{"compound": "gallium(II) sulfide/In2Se3-up bilayer", "method": "r²SCAN+rVV10", "interlayer binding energy [meV/Å²]": 12.5, "vertical distance between the layers [angstrom]": 3.47, "dipole-induced potential step at the interface [eV]": -0.123}
{"compound": "Fm-3m Al(110) on I41/amd Zr9S2(110)", "method": "r²SCAN+rVV10", "work of separation W_sep [J/m^2]": 3.52, "minimum atom–atom distance between film and substrate [angstrom]": 2.66, "Φ(film) − Φ(substrate) [eV]": 0.647}